First-principles data

Pt5PdCu4 in P4/mmm, (110) surface, 7.7 Å film by HSE -> work function 5.17 eV
ZnTaTi2 in P4/mmm, (110)-oriented surface, slab thickness = 6.8 Å by GGA-PBEsol (remark: doubtful: the cells may differ in a second way, such as a distortion that only some of them made, so their differences needn't come from the stated change) -> work function 4.45 eV
ordered AlAs0.5Sb0.5 in Cm, Ge substituting for Sb (site 2 of 3), site fraction 1/8 by HSE -> density of states within about 0.4 eV of the Fermi level 0.259 states/eV per atom
Ni12Pt3Fe in I4/mmm, neutral Ni-on-Pt antisite defect (site 1 of 2), 32-atom supercell, referenced to the pure elements by MACE-MPA-0 (machine-learned potential) -> formation energy 0.37 eV
AlCo2Ru in Fm-3m, (110)-oriented surface, slab thickness = 8.2 Å by r²SCAN -> calculated band gap 0.00 eV
Ta4Co5 in I4/mmm, (100) surface, 16.0 Å film by GGA-PBEsol -> density of states within about 0.2 eV of the Fermi level 0.946 states/eV per atom
Pd3Ti2 in Cmcm, (100)-oriented surface, slab thickness = 7.0 Å by GGA-PBEsol -> calculated band gap 0.00 eV
HfFe2Si2 in Pbcm by vdW-DF-C09 -> density of states within about 0.4 eV of the Fermi level 0.645 states/eV per atom, spin polarisation near the Fermi level -9.11 %, largest spin moment on one atom 0.971 μB
PdFe4Hf in F-43m, neutral Hf-on-Pd antisite defect, 24-atom supercell, referenced to the pure elements by r2SCAN+rVV10 -> formation energy -0.50 eV
fergusonite NbYO4, La substituting for Y, site fraction 1/8 by MACE-MPA-0+D3(BJ) (machine-learned potential) -> substitution energy 0.15 eV
SnYCsCl6 in P312 by r²SCAN (remark: doubtful) -> hole mass (harmonic mean over directions) 6.535 m_e
In3PtTi12 in P4/mmm, neutral Ti vacancy (site 4 of 5), 32-atom supercell, referenced to the pure elements by SG4 (remark: doubtful: it includes the strain energy of another functional's geometry) -> formation energy 1.91 eV